We ran r2SCAN on an O atom (bonded to 1 In, 1 Ga and 2 Zn; 3.64 Å from the defect) at interstitial H (charge +1; as a hydroxyl; nearest metals Ga at 2.2 Å, Ga at 2.5 Å, Ga at 2.7 Å, In at 2.8 Å and Ga at 3.3 Å) in amorphous In-Ga-Zn-O (In:Ga:Zn = 2:2:1) (remark: not checked against measurements; a learned potential made the glass; without the cell's charged background, about 0.2 eV higher per unit of positive charge; with the core hole its sign may differ) and found that its O 1s binding energy shift in the initial-state approximation, relative to the O mean in the pristine film is -0.01 eV and its initial-state O 1s core-level binding energy shift relative to the same atom in the defect-free structure is 0.01 eV.
When an O atom (bonded to 2 In, 1 Ga and 1 Zn; 3.34 Å from the defect) at an O vacancy (charge +2; the missing O was bonded to 1 In, 2 Ga and 1 Zn; nearest metals Ga at 2.1 Å, In at 2.2 Å, Ga at 2.3 Å, Zn at 2.4 Å and Ga at 3.6 Å) in amorphous InGaZnO4 (cooled at 270 K/ps) is calculated with r2SCAN (remark: not checked against measurements; a learned potential made the glass; without the cell's charged background, about 0.2 eV higher per unit of positive charge; with the core hole its sign may differ), the O 1s binding energy shift in the initial-state approximation, relative to the O mean in the pristine film is 1.01 eV and the initial-state O 1s core-level binding energy shift relative to the same atom in the defect-free structure is 0.29 eV.
We ran r2SCAN on an O atom (bonded to 1 In and 3 Zn; 3.41 Å from the defect) at interstitial H (charge -1; as H on metal; nearest metals Zn at 1.7 Å, In at 1.8 Å, In at 2.7 Å, Zn at 3.3 Å and In at 3.4 Å) in amorphous In-Ga-Zn oxide (In:Ga:Zn = 1:3:6) (remark: not checked against measurements; a learned potential made the glass; usually not the lowest form at this charge; without the cell's charged background, about 0.2 eV higher per unit of positive charge; with the core hole its sign may differ) and found that its O 1s binding energy shift in the initial-state approximation, relative to the O mean in the pristine film is -0.21 eV and its initial-state O 1s core-level binding energy shift relative to the same atom in the defect-free structure is -0.03 eV.
When an O atom (neighbours In at 2.06 Å (which has 6 O), In at 2.15 Å (5 O), In at 2.19 Å (5 O)) in amorphous In-Ga-Zn-O (In:Ga:Zn = 3:1:1) (defect-free, quenched sample 2) is calculated with r2SCAN (remark: not checked against measurements; a learned potential made the glass), the O 1s binding energy shift in the initial-state approximation, relative to the O mean in the pristine film is -0.45 eV.
We ran r2SCAN on an O atom (bonded to 2 In and 2 Zn; 3.09 Å from the defect) at interstitial H (charge -1; as H on metal; nearest metals Zn at 1.7 Å, Zn at 1.8 Å, In at 2.2 Å, Zn at 3.3 Å and Zn at 3.3 Å) in amorphous In-Zn oxide (In:Zn = 1:1) (remark: not checked against measurements; a learned potential made the glass; usually not the lowest form at this charge; includes a lasting rearrangement of the glass; without the cell's charged background, about 0.2 eV higher per unit of positive charge; with the core hole its sign may differ) and found that its O 1s binding energy shift in the initial-state approximation, relative to the O mean in the pristine film is 0.07 eV and its initial-state O 1s core-level binding energy shift relative to the same atom in the defect-free structure is -0.42 eV.
When an O atom (bonded to 2 In and 1 Ga; 3.25 Å from the defect) at an O vacancy (charge 0; the missing O was bonded to 1 In and 2 Ga; nearest metals Ga at 1.6 Å, Ga at 1.9 Å, In at 2.0 Å, Ga at 3.2 Å and In at 3.2 Å) in amorphous In-Ga-O with In:Ga = 3:1 is calculated with r2SCAN (remark: not checked against measurements; a learned potential made the glass; with the core hole its sign may differ), the O 1s binding energy shift in the initial-state approximation, relative to the O mean in the pristine film is 0.03 eV and the initial-state O 1s core-level binding energy shift relative to the same atom in the defect-free structure is -0.07 eV.
We ran r2SCAN on an O atom (of a hydroxyl; neighbours In at 2.07 Å (which has 4 O), In at 2.18 Å (5 O); H at 0.981 Å; 0.98 Å from the defect) at interstitial H (charge +1; as a hydroxyl; nearest metals In at 2.6 Å, In at 2.7 Å, Ga at 2.8 Å, In at 2.8 Å and Ga at 2.9 Å) in amorphous In-Ga-O with In:Ga = 1:1 (remark: not checked against measurements; a learned potential made the glass; without the cell's charged background, about 0.2 eV higher per unit of positive charge; with the core hole its sign may differ) and found that its O 1s binding energy shift in the initial-state approximation, relative to the O mean in the pristine film is 0.68 eV and its initial-state O 1s core-level binding energy shift relative to the same atom in the defect-free structure is 1.78 eV.
We ran r2SCAN on an O atom (bonded to 3 In; 2.79 Å from the defect) at interstitial H (charge -1; as H on metal; nearest metals Ga at 1.7 Å, In at 1.9 Å, In at 3.0 Å, Ga at 3.0 Å and In at 3.2 Å) in amorphous In-Ga-Zn-O (In:Ga:Zn = 2:1:2) (remark: not checked against measurements; a learned potential made the glass; usually not the lowest form at this charge; without the cell's charged background, about 0.2 eV higher per unit of positive charge; with the core hole its sign may differ) and found that its O 1s binding energy shift in the initial-state approximation, relative to the O mean in the pristine film is -0.31 eV and its initial-state O 1s core-level binding energy shift relative to the same atom in the defect-free structure is -0.01 eV.
When an O atom (bonded to 3 In and 1 Ga; 2.78 Å from the defect) at an O vacancy holding one H (charge -1; as H on metal; the missing O was bonded to 3 In and 1 Ga; nearest metals Ga at 1.6 Å, In at 1.7 Å, In at 2.3 Å, In at 2.5 Å and Ga at 3.7 Å) in amorphous In-Ga-Zn-O (In:Ga:Zn = 3:2:1) is calculated with r2SCAN (remark: not checked against measurements; a learned potential made the glass; it may ionize in a larger cell; metals trap two of the electrons, and in HSE06 such forms are almost never as stable as charge +1; without the cell's charged background, about 0.2 eV higher per unit of positive charge; with the core hole its sign may differ), the O 1s binding energy shift in the initial-state approximation, relative to the O mean in the pristine film is -0.46 eV and the initial-state O 1s core-level binding energy shift relative to the same atom in the defect-free structure is -0.22 eV.
We ran r2SCAN on an O atom (of a hydroxyl; neighbours Ga at 1.85 Å (which has 4 O), Zn at 2.01 Å (5 O); H at 0.966 Å; 0.97 Å from the defect) at interstitial H (charge +1; as a hydroxyl; nearest metals Ga at 2.5 Å, Zn at 2.6 Å, Ga at 2.8 Å, Ga at 3.4 Å and Zn at 3.5 Å) in amorphous Ga-Zn oxide (Ga:Zn = 5:1) (remark: not checked against measurements; a learned potential made the glass; includes a lasting rearrangement of the glass; without the cell's charged background, about 0.2 eV higher per unit of positive charge; with the core hole its sign may differ) and found that its O 1s binding energy shift in the initial-state approximation, relative to the O mean in the pristine film is 0.50 eV and its initial-state O 1s core-level binding energy shift relative to the same atom in the defect-free structure is 1.01 eV.
We ran r2SCAN on an O vacancy holding two H (charge +2) in amorphous In-Ga-Zn-O (In:Ga:Zn = 10:1:1) (remark: not checked against measurements; a learned potential made the glass; without the cell's charged background, about 0.2 eV higher per unit of positive charge; with the core hole its sign may differ) and found that its initial-state O 1s binding energy shift (averaged over non-hydroxyl O within 4 Å of the defect, relative to the same atoms in the defect-free structure, mean of 4 sites) is 0.17 eV, its minimum over 4 defect sites of the mean initial-state O 1s core-level binding-energy shift of non-hydroxyl O atoms within 4 Å of the defect, relative to the same atoms without the defect is 0.11 eV and its highest of 4 per-site averages of the initial-state O 1s XPS binding energy shift for non-hydroxyl oxygen within 4 Å of the defect, with respect to the same atoms in its absence is 0.21 eV.
When an O atom (bonded to 2 In and 1 Ga; 3.23 Å from the defect) at interstitial H (charge -1; as a hydroxyl; nearest metals In at 2.5 Å, Zn at 2.6 Å, In at 2.7 Å, In at 2.7 Å and In at 3.0 Å) in amorphous In-Ga-Zn-O (In:Ga:Zn = 4:1:1) is calculated with r2SCAN (remark: not checked against measurements; a learned potential made the glass; it may ionize in a larger cell; metals trap two of the electrons, and in HSE06 such forms are almost never as stable as charge +1; without the cell's charged background, about 0.2 eV higher per unit of positive charge; with the core hole its sign may differ), the O 1s binding energy shift in the initial-state approximation, relative to the O mean in the pristine film is -0.02 eV and the initial-state O 1s core-level binding energy shift relative to the same atom in the defect-free structure is -0.12 eV.
When an O vacancy holding two H (charge +2) in amorphous In-Ga-Zn-O (In:Ga:Zn = 3:1:2) is calculated with r2SCAN (remark: not checked against measurements; a learned potential made the glass; without the cell's charged background, about 0.2 eV higher per unit of positive charge; with the core hole its sign may differ; some sites include a lasting rearrangement of the glass), the initial-state O 1s binding energy shift (averaged over non-hydroxyl O within 4 Å of the defect, relative to the same atoms in the defect-free structure, mean of 5 sites) is 0.12 eV, the minimum over 5 defect sites of the mean initial-state O 1s core-level binding-energy shift of non-hydroxyl O atoms within 4 Å of the defect, relative to the same atoms without the defect is -0.05 eV and the highest of 5 per-site averages of the initial-state O 1s XPS binding energy shift for non-hydroxyl oxygen within 4 Å of the defect, with respect to the same atoms in its absence is 0.19 eV.
When an O atom (neighbours Ga at 1.83 Å (which has 4 O), Ga at 1.89 Å (5 O), Zn at 2.16 Å (4 O); 2.3 Å from the defect) at an O vacancy holding two H (charge 0; as two H on metals; the missing O was bonded to 3 Ga; nearest metals Ga at 1.8 Å, Ga at 2.0 Å, Ga at 2.4 Å, Ga at 2.8 Å and Zn at 3.2 Å) in amorphous In-Ga-Zn oxide (In:Ga:Zn = 1:4:1) is calculated with r2SCAN (remark: not checked against measurements; a learned potential made the glass; with the core hole its sign may differ), the O 1s binding energy shift in the initial-state approximation, relative to the O mean in the pristine film is -0.25 eV and the initial-state O 1s core-level binding energy shift relative to the same atom in the defect-free structure is -0.36 eV.
When an O atom (bonded to 1 Ga and 2 Zn; to 1 Ga and 3 Zn without the defect; 1.61 Å from the defect) at interstitial H (charge +1; as a hydroxyl; nearest metals Zn at 2.2 Å, Zn at 2.4 Å, Zn at 2.5 Å, Ga at 2.5 Å and In at 2.7 Å) in amorphous In-Ga-Zn-O (In:Ga:Zn = 1:1:2) is calculated with r2SCAN (remark: not checked against measurements; a learned potential made the glass; without the cell's charged background, about 0.2 eV higher per unit of positive charge; with the core hole its sign may differ), the O 1s binding energy shift in the initial-state approximation, relative to the O mean in the pristine film is 0.19 eV and the initial-state O 1s core-level binding energy shift relative to the same atom in the defect-free structure is -0.13 eV.
We ran r2SCAN on an O atom (bonded to 1 In and 2 Ga; 3.10 Å from the defect) at an O vacancy holding one H (charge -1; as H on metal; the missing O was bonded to 1 In and 2 Ga; nearest metals Ga at 1.9 Å, In at 2.0 Å, Ga at 2.4 Å, Ga at 3.4 Å and Ga at 3.6 Å) in amorphous In-Ga-O with In:Ga = 1:5 (remark: not checked against measurements; a learned potential made the glass; metals trap two of the electrons, and in HSE06 such forms are almost never as stable as charge +1; without the cell's charged background, about 0.2 eV higher per unit of positive charge; with the core hole its sign may differ) and found that its O 1s binding energy shift in the initial-state approximation, relative to the O mean in the pristine film is -0.29 eV and its initial-state O 1s core-level binding energy shift relative to the same atom in the defect-free structure is -0.30 eV.